Computed values

[DFT-PBEsol] ordered In0.5Ga0.5P0.75As0.25 (space group R3m), -3% (0001) biaxial strain: strain energy per atom = 21.07 meV/atom, ⟨σ∥⟩ (tension positive) = -4.895 GPa
[PET-OMat-S (machine-learned potential)] ordered Zr0.5Ti0.5NbSi2 (space group Pmm2): lowest ω_opt(Γ) (< 0 if imaginary) = -54.10 cm⁻¹
[PET-MAD-S 1.6 (machine-learned potential)] V2NbTa2C5 (space group Cm): average volume per atom = 10 A^3/atom
[HSE06@PBE] ordered Ga0.5Al0.5P0.5As0.5 (space group R3m), +1% (11-20) biaxial strain: calculated band gap Eg = 1.9 eV
[DFT-PBEsol] Ba2SrZr3O9 (space group Cmmm) (remark: doubtful): directionally averaged hole effective mass (harmonic mean) = 1.191 m₀
[MACE-MPA-0 (machine-learned potential)] Ba2FeVO6 (space group Pmm2): average volume per atom = 14 A^3/atom
[DFT-PBEsol] Li2Sn2C3 (space group R3m): DOS near EF (about ±0.2 eV) = 0.325 states/eV per atom
[DFT-PBE] LaPd5 (space group P6/mmm), -1.5% biaxial strain in the (0001) plane: calculated band gap Eg = 0.0 eV
[DFT (r2SCAN)] Al3B5N8 (space group Pmm2), pressure: 1.5 GPa: calculated band gap Eg = 4.1 eV
[PET-OMat-S (machine-learned potential)] Al2PAs (space group Cm), +1.6% biaxial strain in the (001) plane, other dimensions held: strain energy per atom = 6.391 meV/atom, ⟨σ∥⟩ (tension positive) = 2.780 GPa
[DFT (r2SCAN)] SnSi5 (space group P3m1), +2.4% (0001) biaxial strain: lattice constant a = 4.071 Å, c-axis lattice parameter = 9.691 Å, crystal density = 3.093 g/cm3, average nearest-neighbor distance ⟨dNN⟩ = 2.401 Å, min. Si–1NN distance = 2.345 Å, maximum distance from Si to its first-shell neighbors = 2.603 Å
[DFT-PBEsol] ordered Hf0.5Zr0.25Ti0.25O2 (space group Pm), -1.6% (001) biaxial strain: average volume per atom = 11 A^3/atom
[DFT-PBEsol] BaGeO3 (space group Amm2) (remark: doubtful): c-axis lattice parameter = 6.461 Å
[PET-OMAD-S (machine-learned potential)] ordered GaP0.25As0.25Sb0.5 (space group R3m) (remark: without LO-TO splitting): top zone-centre optical mode = 337 cm⁻¹
[DFT-PBEsol] zinc-blende InP (space group F-43m), -1% (001) biaxial strain: lowest ω_opt(Γ) (< 0 if imaginary) = 301.1 cm⁻¹
[DFT-PBEsol] CdZn5SeTe5 (space group P3m1), +2.4% (11-20) biaxial strain: out-of-plane strain normal to (11-20) = -1.768 %